First-principles data

Crystal; Symmetry; Functional; Maximum long-time d-shell magnetic moment in the paramagnetic phase [μB]; Instantaneous d-shell moment (maximum over sites) [μB]
tetragonal Ti5Se4; #87; PBEsol+DMFT; 0.238; 1.651
Rb2MnCl4; I4/mmm; PBEsol+DMFT; 4.861; 4.875